With r²SCAN+rVV10, we obtain for the band of the O-H stretch of hydrogen-bonded OH bonded to Si (the lower in wavenumber of 2 such; 2 modes per cell) at the reacting site after the step O-H* + Si(nPr)(OMe)3 → O-Si(OMe)3* + C3H8 on a-SiO2 terminated by OH at an areal density of 4.1 nm⁻² (supercell cross-section 1.5 nm²) (remark: such values missed their lab check in r2SCAN+rVV10; one small patch, and a learned potential made the glass; the product may have lower forms; rough for a hydrogen-bonded group) an anharmonic vibrational frequency in the Morse approximation of 3136 cm^-1.
With r²SCAN+rVV10, we obtain for boron nitride (No. 194) (hexagonal layered structure, (10-10) plane sheared in [-12-10], with the other stresses fully relaxed) (remark: past the first instability in r2SCAN+rVV10) a minimum phonon frequency over q-points commensurate with a small supercell at a shear strain of 3.5% (excluding acoustic modes at Γ, imaginary given as negative) of 1.49 THz, a minimum phonon frequency over q-points commensurate with a small supercell at a shear strain of 7% (excluding acoustic modes at Γ, imaginary given as negative) of 1.43 THz, a minimum phonon frequency over q-points commensurate with a small supercell at a shear strain of 14% (excluding acoustic modes at Γ, imaginary given as negative) of 1.26 THz, a minimum phonon frequency over q-points commensurate with a small supercell at a shear strain of 21% (excluding acoustic modes at Γ, imaginary given as negative) of -1.39 THz and a minimum phonon frequency over q-points commensurate with a small supercell at a shear strain of 35% (excluding acoustic modes at Γ, imaginary given as negative) of -6.50 THz.
Calculations on a Zn atom (bonded to 5 O at 1.97 to 2.27 Å) in amorphous In-Ga-Zn oxide (In:Ga:Zn = 4:1:1) (defect-free, quenched sample 7) with r2SCAN (remark: such values missed their lab check; a learned potential made the glass) yield a ⁶⁷Zn NQCC (C_Q) of -16.3 MHz and a η (EFG) of 0.45.
With LAK on r²SCAN geometries, we obtain for a Zn atom (bonded to 4 O; 2.81 Å from the defect) at interstitial H (charge -1; as H on metal; nearest metals Zn at 1.5 Å, Zn at 2.0 Å, Zn at 2.7 Å, Zn at 2.8 Å and Zn at 3.0 Å) in amorphous ternary oxide containing gallium and zinc in a mole ratio of 1 to 5 (remark: such values missed their lab check; a learned potential made the glass; usually not the lowest form at this charge) a ⁶⁷Zn NQCC (C_Q) of -7.5 MHz.
Calculations on Ta substituting for Ti at the coherent interface of C54 TiSi2(001) with O-terminated α-quartz SiO2(0001) (one solute atom per 0.59 nm², matched at 1:1 surface cells, rotated by 0.1°, SiO2 strained by -2.9% and -3.4%, with a the shortest axis and c the longest) with PBEsol (remark: not checked against measurements; an idealized interface, with no sites tried inside the SiO2) yield a min E_seg vs. substitutional solute in bulk TiSi2 (E_seg < 0: segregation favored) of 0.13 eV.
Calculations on HCOOH(ads) → COOH(ads) + H(ads) on acetylacetonate-covered Rh(211) (1.7 ligands/nm²) (1.78 nm² cell, acac: acetylacetonate) with optB88-vdW//rev-vdW-DF2 (remark: the same calculation in rev-vdW-DF2 missed its lab check on clean surfaces' barriers; any barrier to entering the layer is left out; no saddle, as the path falls straight to the products) yield a maximum energy along the proposed reaction path, relative to the gas-phase reactant of -0.71 eV.
Calculations on the band of the O-H stretch of OH bonded to Ga (the higher in wavenumber of 2 such; one mode per cell) at the reacting site after the step O-H* + SiMe3(NMe2) → O-SiMe3* + HNMe2 on OH/H-terminated GaAs(110) (one OH on each surface Ga, one H on each surface As) (supercell cross-section 1.4 nm²) with r²SCAN+rVV10 (remark: not checked against measurements; the product may have lower forms) yield an IIR per cell (E ⊥ surface) of 9.6 km/mol.
With optB88-vdW//rev-vdW-DF2, we obtain for the reaction Mo(CO)6(g) + 2 SiH3N(CH3)2(g) → MoSi2(s) + 2 CH3NCH2(g) + 6 CO(g) + 4 H2(g) (remark: this method missed its lab check, putting depositions too far uphill) a reaction energy from total electronic energies of 6.63 eV, a Gibbs free energy of reaction at 200 °C and 1 bar partial pressure of each gas of 0.19 eV, a Gibbs free energy of reaction at 300 °C and 1 bar partial pressure of each gas of -0.99 eV and a Gibbs free energy of reaction at 400 °C and 1 bar partial pressure of each gas of -2.16 eV.
With HSE06, we obtain for an arsenic atom occupying a nitrogen lattice site next to an iron atom occupying a gallium lattice site (AsN–FeGa) in wurtzite gallium nitride (lowest-energy configuration for each charge state) (remark: not checked against measurements) a V_rel (q = 0) of 17.4 Å3, a slope of the defect formation energy versus biaxial strain in the (001) plane (tensile positive) for charge state 0 of -354 meV/% and a ∂E_form/∂ε for [100] uniaxial loading with free lateral relaxation, tensile strain positive, charge 0 of -120 meV/%.
Calculations on interstitial H near the interface of pseudomorphic Al0.25Ga0.75As on GaAs(001) (5.6 Å into the Al0.25Ga0.75As from interface 1, bonded to 1 As + 1 Ga at charge +1, bonded to 1 Al at charge -1) with r2SCAN (remark: one site in one model; its depth differs with its charge; the same calculation in HSE06 missed its lab check) yield an Et − Ev (+1/-1), GaAs of 0.45 eV.
With r²SCAN molecular dynamics, we obtain for the recoil ejection of NH4 from the surface of aminated monoclinic HfO2(001), with 3.8 bridging NH2 and 3.8 bridging OH per nm², then modified (added HCl: 5.7 per nm²) (kick along the outward normal to the group NH4 as a whole, which has no covalent bonds to the surface and whose N lies 0.54 Å below the highest atom, 1.06 nm² cell at 0 K, one trajectory after a recoil of 1.122 eV, the departing fragment being the kicked atoms with any ligands that hung on them, less any that have broken away) (remark: may be off, as the trajectory didn't conserve energy well) a M_frag (atomic spheres) at 14.8 fs of 0.00 μB, a M_frag (atomic spheres) at 31.3 fs of 0.00 μB, a M_frag (atomic spheres) at 50.8 fs of 0.00 μB, a M_frag (atomic spheres) at 74.8 fs of 0.00 μB, a M_frag (atomic spheres) at 104.8 fs of 0.00 μB and a M_frag (atomic spheres) at 136.3 fs of 0.00 μB.
With HSE06, we obtain for the boron–vacancy pair (BGe–VGe) in germanium-I (net spin moment: 1 μB for charge 0, 0 μB for charge -1) (remark: the spin is unsure; the pair isn't bound at some charges; from an extrapolated curve; such barriers missed their lab check, and real ones can be far lower) a hole capture barrier Eb (classical, CCD, initial charge state q = -1) of 0.01 eV.